First-principles data

Calculations on the gas-phase ion-pair formation e⁻ + W(CO)4(NMe3) → W(CO)4⁻ + NMe3⁺ + e⁻ with PBE0-D3(BJ)//ωB97X-D3(BJ) (remark: not checked against measurements) yield a 0 K thermochemical limit for the reaction of 7.26 eV.
Calculations on the gas-phase electron-impact dissociative ionization Mn(SiH3)(CO)4 + e⁻ → CO⁺ + Mn(SiH3)(CO)3 + 2e⁻ with ωB97M-V//ωB97X-D3(BJ) (remark: not checked against measurements; the double hybrid and the other functionals disagree; a ground state's spin is unsure) yield a 0 K thermochemical limit for the reaction of 15.61 eV.
Calculations on the gas-phase dissociative electron attachment e⁻ + CrCpF → CrCp + F⁻ with ωB97M-V//ωB97X-D3(BJ) (remark: not checked against measurements) yield a 0 K thermochemical limit for the reaction of 2.34 eV.
Calculations on the gas-phase ion-pair formation e⁻ + AlH(NMe2)2 → AlH(NMe2)⁻ + NMe2⁺ (rearranged) + e⁻ with r2SCAN-D4//ωB97X-D3(BJ) (remark: not checked against measurements) yield a 0 K thermochemical limit for the reaction of 8.66 eV.
Calculations on the gas-phase ion-pair formation e⁻ + Co(vtms)(CO)2(NO) → Co(CO)2(NO)⁻ + SiMe3(vinyl)⁺ + e⁻ (vtms: vinyltrimethylsilane) with PBE0-D3(BJ)//ωB97X-D3(BJ) (remark: not checked against measurements) yield a 0 K thermochemical limit for the reaction of 8.29 eV.
With CCSD(T)//ωB97X-D3(BJ), we obtain for the gas-phase dissociative ionization e⁻ + InF3(NHMe2) → InF3 + HNMe2⁺ + 2 e⁻ (remark: not checked against measurements) a 0 K thermochemical limit for the reaction of 10.01 eV.
With r2SCAN-D4//ωB97X-D3(BJ), we obtain for the gas-phase dissociative ionization e⁻ + Pt(OH)(hfac) → Pt(hfac) + OH⁺ + 2 e⁻ (hfac: hexafluoroacetylacetonato) (remark: not checked against measurements) a 0 K thermochemical limit for the reaction of 16.65 eV.
With CCSD(T)//ωB97X-D3(BJ), we obtain for the ionizing electron–AlH(NiPr2) collision in the gas phase that yields the AlH cation, a neutral NiPr2 fragment and 2 free electrons (remark: not checked against measurements) a 0 K thermochemical limit for the reaction of 10.71 eV.
Calculations on the gas-phase ion-pair formation e⁻ + Pt(MeCp)HMe2 → PtHMe2⁺ + MeCp⁻ + e⁻ with r2SCAN-D4//ωB97X-D3(BJ) (remark: not checked against measurements) yield a 0 K thermochemical limit for the reaction of 8.53 eV.
Calculations on the gas-phase dissociative ionization e⁻ + Hf(NH2)2(NMe2) → Hf(NH2)2 + NMe2⁺ (rearranged) + 2 e⁻ with CCSD(T)//ωB97X-D3(BJ) (remark: not checked against measurements; the spin-orbit correction may lower a closed shell slightly too much) yield a 0 K thermochemical limit for the reaction of 9.47 eV.
Calculations on the gas-phase dissociative electron attachment e⁻ + NbCl4(OSiMe3) → NbCl3(OSiMe3)⁻ + Cl with B2GP-PLYP-D3(BJ)//ωB97X-D3(BJ) (remark: not checked against measurements) yield a 0 K thermochemical limit for the reaction of 1.48 eV.
Calculations on the gas-phase dissociative ionization e⁻ + TeMe(OtBu) → TeMe⁺ + OtBu + 2 e⁻ with r2SCAN-D4//ωB97X-D3(BJ) (remark: not checked against measurements) yield a 0 K thermochemical limit for the reaction of 10.34 eV.
Calculations on the gas-phase dissociative electron attachment e⁻ + Mg(EtCp)(NH2) → Mg(NH2) + EtCp⁻ with r2SCAN-D4//ωB97X-D3(BJ) (remark: not checked against measurements) yield a 0 K thermochemical limit for the reaction of 1.73 eV.
With PBE0-D3(BJ)//ωB97X-D3(BJ), we obtain for the gas-phase dissociative electron attachment e⁻ + TiCl4(py) → TiCl3(py)⁻ + Cl (py: pyridine) (remark: not checked against measurements) a 0 K thermochemical limit for the reaction of 1.39 eV.
Calculations on the gas-phase dissociative electron attachment e⁻ + Mn(OH)(hfac) → Mn(OH)⁻ + hfac (hfac: hexafluoroacetylacetonato) with ωB97M-V//ωB97X-D3(BJ) (remark: not checked against measurements) yield a 0 K thermochemical limit for the reaction of 3.62 eV.
Calculations on the gas-phase dissociative ionization e⁻ + ZrCl2(OMe)2 → ZrCl2(OMe) + OCH3⁺ (rearranged) + 2 e⁻ with CCSD(T)//ωB97X-D3(BJ) (remark: not checked against measurements) yield a 0 K thermochemical limit for the reaction of 12.19 eV.